Calculated properties

r²SCAN run on Ti2AlN (space group P6_3/mmc), additional atom of niobium, on an Al site, having kicked out the Al atom finished: μ(Nb) = 0 μ_B, relaxation volume ΔV_rel = 16.0 Å3, nearest Nb–Al separation = 2.69 Å, nearest Nb–Ti separation = 2.84 Å